Formula & Space group & System & Theory & D(E) averaged from about 0.2 eV below to about 0.2 eV above E$_F$ [states/eV per atom] \\
\hline
HgSn$_3$Te$_3$Se & #38 & on the lattice of PbSn3Te3Se & DFT (PBEsol) & 0.245 \\